DFT results

formula; symmetry; functional; result
C₄H₈Cl₃GaO; P2₁/m, no. 11; r²SCAN+rVV10; "electron DOS effective mass 1.3 m_0; effective DOS Nc (T = 300 K) 3.6e+19 cm⁻³; spacing of the two lowest CBs 0.33 eV; hole effective mass mh* 8.3 m_0; density-of-states mass md* for holes 11 m_0; VB effective density of states at 300 K 9.7e+20 cm⁻³"
Tb3CuSnS7; P63; r²SCAN; "electron DOS effective mass 1.5 m_0; effective DOS Nc (T = 300 K) 4.6e+19 cm⁻³; spacing of the two lowest CBs 0.30 eV; hole effective mass mh* 1.3 m_0; density-of-states mass md* for holes 1.9 m_0; VB effective density of states at 300 K 6.6e+19 cm⁻³"
C₁₆H₁₈O₂; C2/c, no. 15; r²SCAN+rVV10; "electron DOS effective mass 3.0 m_0; effective DOS Nc (T = 300 K) 1.3e+20 cm⁻³; spacing of the two lowest CBs 0.03 eV; hole effective mass mh* 12 m_0; density-of-states mass md* for holes 10 m_0; VB effective density of states at 300 K 8.3e+20 cm⁻³"
SrNiN3; C2/m; r²SCAN; "electron DOS effective mass 4.0 m_0; effective DOS Nc (T = 300 K) 2e+20 cm⁻³; spacing of the two lowest CBs 0.60 eV; hole effective mass mh* 4.6 m_0; density-of-states mass md* for holes 8.1 m_0; VB effective density of states at 300 K 5.8e+20 cm⁻³"
CsTl₂AgBr₄; Cmcm, no. 63; r²SCAN+rVV10; "electron DOS effective mass 1.7 m_0; effective DOS Nc (T = 300 K) 5.4e+19 cm⁻³; spacing of the two lowest CBs 0.30 eV; hole effective mass mh* 0.98 m_0; density-of-states mass md* for holes 1.0 m_0; VB effective density of states at 300 K 2.6e+19 cm⁻³"
Ga₃AsS₃; Cm, no. 8; r²SCAN; "electron DOS effective mass 0.20 m_0; effective DOS Nc (T = 300 K) 2.3e+18 cm⁻³; spacing of the two lowest CBs 0.55 eV; hole effective mass mh* 0.69 m_0; density-of-states mass md* for holes 1.7 m_0; VB effective density of states at 300 K 5.5e+19 cm⁻³"
Ce₂Zr₂O₇ (cerium(III) zirconate); Fd-3m, no. 227; r²SCAN+U; "electron DOS effective mass 6.3 m_0; effective DOS Nc (T = 300 K) 3.9e+20 cm⁻³; splitting between the lowest CB and the next like-spin CB 0.00 eV; ΔE from CBM to opposite-spin CBM 0.03 eV; density-of-states mass md* for holes 17 m_0; VB effective density of states at 300 K 1.7e+21 cm⁻³"
Li₃Fe₂HP₄O₁₄; P-1, no. 2; r²SCAN+U; "electron DOS effective mass 11 m_0; effective DOS Nc (T = 300 K) 9.4e+20 cm⁻³; splitting between the lowest CB and the next like-spin CB 0.00 eV; density-of-states mass md* for holes 25 m_0; VB effective density of states at 300 K 3.1e+21 cm⁻³; spacing between the uppermost valence band and the next one of like spin 0.00 eV"
CsRb₂K₃F₆; C2/m, no. 12; r²SCAN; "electron DOS effective mass 0.50 m_0; effective DOS Nc (T = 300 K) 8.8e+18 cm⁻³; spacing of the two lowest CBs 0.90 eV; hole effective mass mh* 7.8 m_0; density-of-states mass md* for holes 10 m_0; VB effective density of states at 300 K 8.1e+20 cm⁻³"
C13H14N4O5; P-1; r²SCAN+rVV10; "electron DOS effective mass 15 m_0; effective DOS Nc (T = 300 K) 1.5e+21 cm⁻³; spacing of the two lowest CBs 0.00 eV; hole effective mass mh* 16 m_0; density-of-states mass md* for holes 13 m_0; VB effective density of states at 300 K 1.1e+21 cm⁻³"
Pb₂Ge(SeO₃)₄; P2₁/c, no. 14; r²SCAN; "electron DOS effective mass 1.2 m_0; effective DOS Nc (T = 300 K) 3.2e+19 cm⁻³; spacing of the two lowest CBs 0.28 eV; hole effective mass mh* 3.3 m_0; density-of-states mass md* for holes 5.0 m_0; VB effective density of states at 300 K 2.8e+20 cm⁻³"
Nd₄Cu(TeO₃)₅Cl₃; C2, no. 5; r²SCAN; "electron DOS effective mass 3.5 m_0; effective DOS Nc (T = 300 K) 1.7e+20 cm⁻³; spacing of the two lowest CBs 0.08 eV; hole effective mass mh* 20 m_0; density-of-states mass md* for holes 11 m_0; VB effective density of states at 300 K 8.8e+20 cm⁻³"
Fr₂YAgI₆; Fm-3m, no. 225; r²SCAN+rVV10; "electron DOS effective mass 0.97 m_0; effective DOS Nc (T = 300 K) 2.4e+19 cm⁻³; spacing of the two lowest CBs 0.18 eV; hole effective mass mh* 0.68 m_0; density-of-states mass md* for holes 5.5 m_0; VB effective density of states at 300 K 3.3e+20 cm⁻³"
AuO(OH); P-1, no. 2; r²SCAN; "electron DOS effective mass 1.9 m_0; effective DOS Nc (T = 300 K) 6.5e+19 cm⁻³; spacing of the two lowest CBs 1.23 eV; hole effective mass mh* 1.5 m_0; density-of-states mass md* for holes 1.7 m_0; VB effective density of states at 300 K 5.4e+19 cm⁻³"
C₁₀H₁₇NO₅S; C2, no. 5; r²SCAN+rVV10; "electron DOS effective mass 4.4 m_0; effective DOS Nc (T = 300 K) 2.3e+20 cm⁻³; spacing of the two lowest CBs 0.02 eV; hole effective mass mh* 3.3 m_0; density-of-states mass md* for holes 4.1 m_0; VB effective density of states at 300 K 2.1e+20 cm⁻³"
Rb₂NaSbCl₆; Fm-3m, no. 225; r²SCAN+rVV10; "electron DOS effective mass 1.6 m_0; effective DOS Nc (T = 300 K) 5.1e+19 cm⁻³; spacing of the two lowest CBs 0.74 eV; hole effective mass mh* 2.5 m_0; density-of-states mass md* for holes 8.5 m_0; VB effective density of states at 300 K 6.2e+20 cm⁻³"
CsK₂F₃; P-3m1, no. 164; r²SCAN; "electron DOS effective mass 0.52 m_0; effective DOS Nc (T = 300 K) 9.5e+18 cm⁻³; spacing of the two lowest CBs 0.80 eV; hole effective mass mh* 15 m_0; density-of-states mass md* for holes 27 m_0; VB effective density of states at 300 K 3.5e+21 cm⁻³"
MgFe₃Cr₂V(PO₄)₆; P1, no. 1; r²SCAN+U; "electron DOS effective mass 12 m_0; effective DOS Nc (T = 300 K) 1e+21 cm⁻³; splitting between the lowest CB and the next like-spin CB 0.13 eV; ΔE from CBM to opposite-spin CBM 0.16 eV; hole effective mass mh* 17 m_0; density-of-states mass md* for holes 8.0 m_0"
Rb₂VBr₆; Immm, no. 71; r²SCAN+U+rVV10; "electron DOS effective mass 1.2 m_0; effective DOS Nc (T = 300 K) 3.2e+19 cm⁻³; splitting between the lowest CB and the next like-spin CB 0.15 eV; ΔE from CBM to opposite-spin CBM 0.96 eV; hole effective mass mh* 1.4 m_0; density-of-states mass md* for holes 2.8 m_0"
K₃SbO₃; P2₁3, no. 198; r²SCAN; "electron DOS effective mass 5.1 m_0; effective DOS Nc (T = 300 K) 2.9e+20 cm⁻³; spacing of the two lowest CBs 0.00 eV; hole effective mass mh* 17 m_0; density-of-states mass md* for holes 28 m_0; VB effective density of states at 300 K 3.8e+21 cm⁻³"
ordered AlSb₀.₅P₀.₅; P-4m2, no. 115; r²SCAN+rVV10; "electron DOS effective mass 0.35 m_0; effective DOS Nc (T = 300 K) 5.1e+18 cm⁻³; spacing of the two lowest CBs 0.76 eV; hole effective mass mh* 0.35 m_0; density-of-states mass md* for holes 1.2 m_0; VB effective density of states at 300 K 3.3e+19 cm⁻³"
Li₃IrH₆; Pnma, no. 62; r²SCAN; "electron DOS effective mass 0.86 m_0; effective DOS Nc (T = 300 K) 2e+19 cm⁻³; spacing of the two lowest CBs 0.06 eV; hole effective mass mh* 6.2 m_0; density-of-states mass md* for holes 5.2 m_0; VB effective density of states at 300 K 3e+20 cm⁻³"
Cs₃AuI₂; Immm, no. 71; r²SCAN+rVV10; "electron DOS effective mass 1.3 m_0; effective DOS Nc (T = 300 K) 3.8e+19 cm⁻³; spacing of the two lowest CBs 0.32 eV; hole effective mass mh* 2.7 m_0; density-of-states mass md* for holes 4.9 m_0; VB effective density of states at 300 K 2.7e+20 cm⁻³"
Na₂CeCoF₈; P2/m, no. 10; r²SCAN+U; "electron DOS effective mass 22 m_0; effective DOS Nc (T = 300 K) 2.6e+21 cm⁻³; splitting between the lowest CB and the next like-spin CB 0.02 eV; density-of-states mass md* for holes 27 m_0; VB effective density of states at 300 K 3.6e+21 cm⁻³; spacing between the uppermost valence band and the next one of like spin 0.05 eV"
SrBiCuS3; P21/m; r²SCAN; "electron DOS effective mass 1.3 m_0; effective DOS Nc (T = 300 K) 3.7e+19 cm⁻³; spacing of the two lowest CBs 0.34 eV; hole effective mass mh* 1.6 m_0; density-of-states mass md* for holes 5.2 m_0; VB effective density of states at 300 K 3e+20 cm⁻³"
AcAl2CrO6; C2/c; r²SCAN+U; "electron DOS effective mass 2.9 m_0; effective DOS Nc (T = 300 K) 1.3e+20 cm⁻³; splitting between the lowest CB and the next like-spin CB 0.00 eV; ΔE from CBM to opposite-spin CBM 0.94 eV; hole effective mass mh* 8.0 m_0; density-of-states mass md* for holes 8.7 m_0"
tetragonal AgI; P4/nmm; r²SCAN+rVV10; "electron DOS effective mass 0.24 m_0; effective DOS Nc (T = 300 K) 2.9e+18 cm⁻³; spacing of the two lowest CBs 2.58 eV; hole effective mass mh* 0.74 m_0; density-of-states mass md* for holes 1.5 m_0; VB effective density of states at 300 K 4.4e+19 cm⁻³"
CaHg(SO4)2; P-3m1; r²SCAN; "electron DOS effective mass 0.81 m_0; effective DOS Nc (T = 300 K) 1.8e+19 cm⁻³; spacing of the two lowest CBs 3.84 eV; hole effective mass mh* 2.6 m_0; density-of-states mass md* for holes 8.9 m_0; VB effective density of states at 300 K 6.7e+20 cm⁻³"
TlAlTe₂; I4/mcm, no. 140; r²SCAN+rVV10; "electron DOS effective mass 0.40 m_0; effective DOS Nc (T = 300 K) 6.3e+18 cm⁻³; spacing of the two lowest CBs 1.50 eV; hole effective mass mh* 0.52 m_0; density-of-states mass md* for holes 1.1 m_0; VB effective density of states at 300 K 3e+19 cm⁻³"
NaLiPdF₅; C2/c, no. 15; r²SCAN; "electron DOS effective mass 22 m_0; effective DOS Nc (T = 300 K) 2.5e+21 cm⁻³; splitting between the lowest CB and the next like-spin CB 0.00 eV; hole effective mass mh* 2.3 m_0; density-of-states mass md* for holes 8.5 m_0; VB effective density of states at 300 K 6.3e+20 cm⁻³"
Dy₅Ho₃N₈; R-3m, no. 166; r²SCAN; "electron DOS effective mass 0.54 m_0; effective DOS Nc (T = 300 K) 1e+19 cm⁻³; spacing of the two lowest CBs 0.00 eV; hole effective mass mh* 0.46 m_0; density-of-states mass md* for holes 1.2 m_0; VB effective density of states at 300 K 3.2e+19 cm⁻³"
CsFe2PdCl8; C2/m; r²SCAN+U+rVV10; "electron DOS effective mass 16 m_0; effective DOS Nc (T = 300 K) 1.6e+21 cm⁻³; splitting between the lowest CB and the next like-spin CB 0.01 eV; hole effective mass mh* 4.4 m_0; density-of-states mass md* for holes 7.3 m_0; VB effective density of states at 300 K 4.9e+20 cm⁻³"